{"formula": "CuMnSb", "sg": "P4/nmm, tetragonal", "xc": "PBEsol", "remark": "doubtful: the cell is unstable against strain in DFT", "elastic stiffness c11 [GPa]": 83.55, "elastic stiffness c12 [GPa]": 131.2, "elastic stiffness c13 [GPa]": 101.7, "elastic stiffness c33 [GPa]": 172.1, "elastic stiffness c44 [GPa]": 53.13}
{"formula": "Hf2TaNbGe2", "sg": "P-4m2, tetragonal", "xc": "PET-MAD-S 1.6 (machine-learned potential)", "elastic stiffness c11 [GPa]": 156.3, "elastic stiffness c12 [GPa]": 198.3, "elastic stiffness c13 [GPa]": 67.59, "elastic stiffness c33 [GPa]": 319.7, "elastic stiffness c44 [GPa]": 68.03}
{"formula": "Ag3NbS4", "sg": "I-43m, cubic", "xc": "PBEsol", "remark": "doubtful: the cell is unstable against strain in DFT", "elastic stiffness c11 [GPa]": 54.28, "elastic stiffness c12 [GPa]": 68.15, "elastic stiffness c44 [GPa]": 10.21, "isotropic shear modulus μ (Hill approximation) [GPa]": 7.08, "Young's modulus (Voigt–Reuss–Hill average) [GPa]": 20.54, "ν_VRH": 0.451}
{"formula": "PbSiC", "sg": "P-3m1, trigonal", "xc": "HSE06", "remark": "doubtful: the cell is unstable against strain in DFT", "elastic stiffness c11 [GPa]": 97.84, "elastic stiffness c12 [GPa]": 35.56, "elastic stiffness c13 [GPa]": 18.23, "elastic stiffness c33 [GPa]": 85.64, "elastic stiffness c44 [GPa]": -16.52}